According to a dielectric-dependent hybrid+SOC, LaGa0.75Sc0.25O3/LaScO3 on K0.5Ag0.5TaO3(001) has a valence band offset ΔEv (positive if lower in LaScO3) of -0.0406 eV, a calculated band gap of LaGa0.75Sc0.25O3 of 6.40 eV and a calculated band gap of LaScO3 of 6.21 eV.

At the HSE06+SOC level, the In0.5Al0.5As0.375P0.625/In0.25Al0.3125Ga0.4375As heterojunction, pseudomorphic on InP(001) shows a valence band offset ΔEv (positive if lower in In0.25Al0.3125Ga0.4375As) of -0.346 eV and a calculated band gap of In0.25Al0.3125Ga0.4375As of 1.11 eV.